## Ru in P63/mmc, randomly placed P atoms on Ru sites, 3.1 per 100 lattice sites
r2SCAN on PBEsol geometries results
approximate Ru share of the projected DOS at the Fermi level: 100 %
approximate P share of the projected DOS at the Fermi level: 0.0 %

## cobalt disilicide (CoSi2) in No. 225, randomly distributed B_Si substitutional defects, 18% of Si sites, equivalent to 12.1 per 100 total lattice sites
r2SCAN on PBEsol geometries results
remark: many defects may have changed form on relaxing
approximate Co share of the projected DOS at the Fermi level: 80 %
approximate Si share of the projected DOS at the Fermi level: 16 %
approximate B share of the projected DOS at the Fermi level: 4 %